Simulation summary

Y2H2ClI3 (P3m1, No. 156) by PET-OMat-S+D3(BJ) (machine-learned potential) => lowest optical phonon frequency at Γ (imaginary shown as negative) 18.44 cm⁻¹
MgZrSb (P4/nmm) by PBEsol => lowest optical phonon frequency at Γ (imaginary shown as negative) 92.55 cm⁻¹, 300 K lattice-scattering resistivity in the basal plane 7.916 micro-ohm cm, phonon resistivity ρ_ph parallel to c at T = 300 K 220.0 micro-ohm cm, electron-phonon interaction constant lambda 0.088, mean free path l_e of conduction electrons at 300 K 28.78 nm
Mg3Zn3S4Te2 (P3m1, No. 156) by PBEsol => lowest optical phonon frequency at Γ (imaginary shown as negative) 22.01 cm⁻¹
HfAg2 (P6/mmm, No. 191) by PBEsol => lowest optical phonon frequency at Γ (imaginary shown as negative) 54.44 cm⁻¹, 300 K lattice-scattering resistivity in the basal plane 24.40 micro-ohm cm, phonon resistivity ρ_ph parallel to c at T = 300 K 14.47 micro-ohm cm, electron-phonon interaction constant lambda 0.462, mean free path l_e of conduction electrons at 300 K 6.052 nm